First-principles data

Compound; Space group; System; Functional; Remark; Result; experimental value
Sc2PbHfO6; R3; -; r2SCAN; -; "cell parameter a 5.549 Å; lattice constant c 14.65 Å"; -
θ-alumina; -; chromium-on-aluminum substitution (Cr_Al) (6-fold site), on 1 of 12 sublattice sites; HSE06; -; "cell parameter a 11.85 Å; unit-cell edge length b 2.922 Å; lattice constant c 5.626 Å; mean dopant-site bond length (CN = 6) 1.985 Å; volumetric strain based on volume per atom 1.213 %"; -
Sn3Ge5C2; Imm2; -; r2SCAN; -; "cell parameter a 3.857 Å; unit-cell edge length b 3.900 Å; lattice constant c 28.17 Å"; -
InGaAsSb; P-4m2; lead-on-gallium substitution (Pb_Ga), x_Pb = 25%; r2SCAN; -; "cell parameter a 4.414 Å; lattice constant c 12.39 Å; mean dopant-site bond length (CN = 4) 2.867 Å; volumetric strain based on volume per atom 5.022 %"; -
Ir3RhSi4; Pm; -; r2SCAN; -; "cell parameter a 5.547 Å; unit-cell edge length b 3.207 Å; lattice constant c 6.297 Å"; -
Ru2Co5Cu5; P3m1; -; r2SCAN; -; "cell parameter a 2.559 Å; lattice constant c 24.75 Å"; -
GeO2 (germanium dioxide); -; (001) slab, ≈10-Å-thick layer; PBEsol; -; "cell parameter a 4.334 Å; unit-cell edge length b 7.380 Å; mean nearest-neighbour distance 1.813 Å; thickness t measured between outermost atomic centres 9.496 Å"; -
Ca2Ni3GaGe4; P-4m2; -; r2SCAN; -; "cell parameter a 4.067 Å; lattice constant c 10.11 Å"; -
Ir7Rh3; C2/m; -; r2SCAN; -; "cell parameter a 13.81 Å; unit-cell edge length b 3.831 Å; lattice constant c 5.414 Å; mass density 19.56 g/cm^3; mean nearest-neighbour distance 2.696 Å; lattice angle β of the conventional cell 101.3 °"; -
ordered Ta0.75Nb0.25Ru; P4/mmm; -; r2SCAN; -; "cell parameter a 3.044 Å; lattice constant c 27.34 Å"; -
MgSiPAs; I212121; -; r2SCAN; -; "cell parameter a 5.779 Å; unit-cell edge length b 5.853 Å; lattice constant c 10.44 Å"; -
MnCo2Sn; Fm-3m; Ag substituting for Sn, 1 in 8; PBEsol; -; "cell parameter a 5.883 Å; mean dopant-site bond length (CN = 8) 2.571 Å; volumetric strain based on volume per atom -0.864 %"; -
Zn8STe7; R3m; -; r2SCAN; -; "cell parameter a 4.268 Å; lattice constant c 83.42 Å"; -
HfTaSnSe6; P3m1; bismuth-on-tin substitution (Bi_Sn), on 1 of 4 sublattice sites; r2SCAN+D3(BJ); -; "cell parameter a 3.707 Å; lattice constant c 18.69 Å; mean dopant-site bond length (CN = 6) 2.795 Å; volumetric strain based on volume per atom 1.102 %"; -
Pt3Cu4; R3; -; r2SCAN; -; "cell parameter a 7.018 Å; lattice constant c 6.563 Å"; -
CdHgSSe; P3m1; tellurium-on-sulfur substitution (Te_S) (next to 4 Cd), on 1 of 9 sublattice sites; r2SCAN; -; "cell parameter a 4.290 Å; lattice constant c 21.02 Å; mean dopant-site bond length (CN = 4) 2.810 Å; volumetric strain based on volume per atom 1.757 %"; -
BaAgPb6; P4/mmm; -; r2SCAN; -; "cell parameter a 5.040 Å; lattice constant c 10.59 Å; mass density 9.186 g/cm^3; mean nearest-neighbour distance 3.189 Å; average distance d_avg from Ag to the 8 nearest atoms 3.062 Å"; -
Al4C3 (aluminum carbide); C2/m; -; r2SCAN; doubtful: a label or description may not fit the structure that was computed; "cell parameter a 5.776 Å; unit-cell edge length b 3.334 Å; lattice constant c 8.528 Å"; -
GdTlS2; R-3m; -; PBEsol; -; "cell parameter a 4.008 Å; lattice constant c 22.05 Å"; a = 4.1, c = 22.34 Å (alpha-NaFeO2 type)
MgZrSb2; P-3m1; -; r2SCAN; -; "cell parameter a 4.134 Å; lattice constant c 6.925 Å; mass density 5.819 g/cm^3; mean nearest-neighbour distance 2.948 Å; shortest interatomic distance 2.947 Å"; -
ordered Ga0.25Al0.75Sb; Pmm2; tellurium-on-antimony substitution (Te_Sb) (next to 3 Al and 1 Ga), on 1 of 16 sublattice sites; r2SCAN; -; "cell parameter a 4.379 Å; unit-cell edge length b 8.754 Å; lattice constant c 6.172 Å; mean dopant-site bond length (CN = 4) 2.770 Å; volumetric strain based on volume per atom 0.883 %"; -
NbNiSi; P4/nmm; In substituting for Si, 1 in 8; r2SCAN; -; "cell parameter a 3.590 Å; lattice constant c 6.470 Å; mean dopant-site bond length (CN = 4) 2.485 Å; volumetric strain based on volume per atom 3.099 %"; -
Cd3Hg2ZnSe6; Pm; iodine-on-selenium substitution (I_Se) (site 5 of 6), on 1 of 12 sublattice sites; r2SCAN; -; "cell parameter a 7.501 Å; unit-cell edge length b 4.317 Å; lattice constant c 10.74 Å; mean dopant-site bond length (CN = 4) 3.055 Å; volumetric strain based on volume per atom 3.704 %"; -
HfCrCo; Amm2; iron-on-cobalt substitution (Fe_Co) (next to 2 Co, 4 Cr and 6 Hf), on 1 of 12 sublattice sites; r2SCAN; -; "cell parameter a 8.199 Å; unit-cell edge length b 4.937 Å; lattice constant c 8.216 Å; mean dopant-site bond length (CN = 12) 2.667 Å; volumetric strain based on volume per atom 0.045 %"; -